Calculated properties

formula	symmetry	case	functional	magnetic moment per atom [μB per atom]
Mn2SrNaF7	Imma	-	PBE+U	0.0
FeSbO4	F222	-	r2SCAN+rVV10	0.0
PdCuNa4F8	P-1	+1.6% equibiaxial strain in (100)	DFT-HSE06	0.1
GdNiIrGe2	P4/nmm	-	PBE+U	0.0
Sn2PtFeLa	I-4m2	-	DFT-PBEsol	0.5
CrMoN2	P4/mmm	-	AM05	0.5
FeCo3	Pm-3m	-	r2SCAN+rVV10	2.0
SnVSr2S6	P-3m1	under an applied pressure of 6 GPa	DFT-PBEsol	0.1
InCo4Fe2Si	R-3m	+1% equibiaxial strain in (0001)	DFT-PBE	1.4
Bi2In2Pd3Co3	Pmm2	-	DFT-PBEsol	0.3
Mn2As	P4/nmm	-	LAK	0.0
MgCo3O4	Cm	-	DFT-PBE	1.1
Al2In2Pt4Eu	P63/mmc	-	PBE+U	0.8
FeCaSi2O6 hedenbergite	-	-	PBEsol+U	0.4
Ni3CoFe8	P-3m1	-	DFT-PBE	1.8
MoO2	Fm-3m	in the RhO2 lattice	DFT-PBE	0.7